Simulation summary

the (001) tetragonal manganese cobalt germanide MnCo4Ge6 surface (I-42m) (4.3 Å slab) was studied in GGA-PBEsol, where its surface energy per unit area equals 1.74 J m⁻².
Within r²SCAN, the (101) tetragonal B1 Co5 Si2 surface (I4/mcm) (9.6 Å slab) is found to have a surface energy per unit area of 2.08 J m⁻².
Within vdW-DF3-opt1, the (010) monoclinic ordered Sr0.5Ca0.5O2 surface (C2/m) (7.1 Å slab) (remark: doubtful: it includes the strain energy of another functional's geometry) is found to have a surface energy per unit area of 0.80 J m⁻².
The (100) surface of alpha-TeO2 (P41212) (7.3 Å film) was studied in r²SCAN, where its surface energy per unit area equals 0.43 J m⁻².
the (10-10) hexagonal intermetallic AuBi surface (P6_3/mmc) (15.9 Å slab) was studied in HSEsol (remark: doubtful: it includes the strain energy of another functional's geometry), where its surface energy per unit area equals 0.54 J m⁻².
Within HSE, the (10-11) rhombohedral vanadium tungsten oxide V6WO12 surface (R-3) (11.2 Å slab) (remark: doubtful: it includes the strain energy of another functional's geometry) is found to have a surface energy per unit area of 1.28 J m⁻².
The (100) surface of Zr2Ta3Ge4 (P21/c) (13.0 Å film) was studied in HSE12 (remark: doubtful: it includes the strain energy of another functional's geometry), where its surface energy per unit area equals 1.80 J m⁻².
the (010) orthorhombic cesium silver copper oxide Cs2AgCuO4 surface (Amm2) (7.8 Å slab) was studied in r²SCAN, where its surface energy per unit area equals 0.22 J m⁻².